Computed values

HSE06 run on Sn2HgBi2 (P-1), (001) surface, 5.7 Å film finished: vacuum work function = 4.28 eV
HSE06 run on tetragonal Ru₂Ta (I4₁/amd), (001) facet, t_film = 18.0 Å finished: vacuum work function = 5.03 eV
r2SCAN run on rhombohedral AlBa₂Pt₂ (R3̄m), (101̄1) facet, t_film = 15.0 Å (remark: doubtful: the cells may differ in a second way, such as a distortion that only some of them made, so their differences needn't come from the stated change) finished: vacuum work function = 2.84 eV
HSE06 run on orthorhombic CaInNSr (Cmcm), (110) facet, t_film = 10.6 Å finished: vacuum work function = 2.62 eV
PBEsol run on tetragonal Hf₃Pd₂Zr (P4mm), (110) facet, t_film = 6.9 Å finished: vacuum work function = 3.91 eV
PBEsol run on MoCr4 (I4/m), (110) surface, 9.1 Å film finished: vacuum work function = 3.97 eV
r2SCAN run on hexagonal Cu₂Hf (P6/mmm), (112̄0) facet, t_film = 8.4 Å finished: vacuum work function = 4.26 eV
PBEsol run on Ba₂PdPt, slab model of the (100) surface, about 11 Å thick, orientation given in the ordered crystal's axes, with rhodium in place of the outermost palladium finished: vacuum work function = 2.47 eV
r2SCAN run on TiVMoCo (P4mm), (110) surface, 10.6 Å film finished: vacuum work function = 4.40 eV
GAM run on tetragonal AuPdSi₂Sr (I4̄m2), (100) facet, t_film = 6.5 Å finished: vacuum work function = 3.77 eV
HSE06 run on orthorhombic AuY (Cmcm), (100) facet, t_film = 11.1 Å finished: vacuum work function = 3.29 eV
GAM run on Ga2Al (P4/mmm), (001) surface, 6.1 Å film finished: vacuum work function = 4.31 eV
PBEsol run on tetragonal NbO₄Ru (P4̄2₁m), (001) facet, t_film = 11.5 Å finished: vacuum work function = 4.07 eV
HSE06 run on Pt3S2Se2Te2 (C2/m), (110) surface, 11.0 Å film finished: vacuum work function = 5.41 eV
r2SCAN run on MgY4In3, (100) film, about 10 Å thick ({110} on the underlying cubic axes), with Pb for the outermost In finished: vacuum work function = 3.73 eV
r2SCAN run on orthorhombic C₂V₃ (Cmcm), (010) facet, t_film = 4.6 Å finished: vacuum work function = 4.70 eV
HSE06 run on rhombohedral WB₂ (tungsten diboride) (R3̄m), (112̄0) facet, t_film = 11.7 Å finished: vacuum work function = 4.43 eV
PBEsol run on orthorhombic CoSn₄ (Ccce), (010) facet, t_film = 23.0 Å finished: vacuum work function = 4.26 eV
r²SCAN+D3(BJ) run on hexagonal AlCu₃Ti₂ (P6₃/mmc), (101̄0) facet, t_film = 8.5 Å finished: vacuum work function = 3.97 eV
HSE06 run on tetragonal Ir₃MoTi₄ (I4/mmm), (100) facet, t_film = 6.6 Å finished: vacuum work function = 4.60 eV
mBEEF run on SrAuGa2Sn (Imm2), (100) surface, 4.4 Å film finished: vacuum work function = 4.04 eV
r2SCAN run on trigonal LaPdPt₂Si₂ (P3̄m1), (101̄0) facet, t_film = 10.9 Å finished: vacuum work function = 4.52 eV
MGGAC run on Pd2AsTe (P-6m2), (11-20) surface, 4.0 Å film finished: vacuum work function = 5.01 eV
vdW-DF-C09 run on tetragonal CNO₂Sc₄ (I4/mmm), (100) facet, t_film = 9.0 Å finished: vacuum work function = 2.37 eV